We ran HISS on an O vacancy in the interfacial region of orthorhombic Hf0.5Zr0.5O2(100) on amorphous Al2O3 (3.4 Å into the amorphous Al2O3 from interface 1, at a site bonded to 3 Al) (remark: one site in one model; the defect moves or rebonds away from this site; a lower structure may be missing; the same calculation in HSE06 missed its lab check) and found that its (+2/0) charge transition level above the VBM of orthorhombic Hf0.5Zr0.5O2 is 5.44 eV.